DFT results

According to r2SCAN+rVV10, rhombohedral Sc<sub>2</sub>Se<sub>2</sub>S (R-3m, rhombohedral) has a bulk modulus K of 38 GPa.